First-principles data

BaK$_2$O$_4$Ra$_2$ in C2/m was studied in DFT-r2SCAN, where its volume equals 24.1 Å³ per atom.
Mg$_4$N$_4$Th in I4/m was studied in DFT-r2SCAN, where its formation energy equals -1.09 eV per atom.